Within LAK ΔSCF on r2SCAN geometries, a Ga atom (with a share of the trapped electrons; neighbours O at 1.86, 1.93 and 2.02 Å; nearest metal Zn at 2.50 Å; 3.48 Å from the defect) at interstitial H (charge -1; as a hydroxyl; nearest metals Zn at 2.4 Å, Zn at 2.4 Å, Zn at 2.6 Å, Zn at 2.7 Å and Zn at 3.2 Å) in amorphous GaZnO_x (Ga/Zn = 1/1) (remark: not checked against measurements; a learned potential made the glass; metals trap two of the electrons; includes a lasting rearrangement of the glass; without the cell's charged background, about 0.2 eV higher per unit of positive charge) is found to have a core-level Ga 2p binding-energy shift (relative to its element's mean in the defect-free film) of -0.93 eV.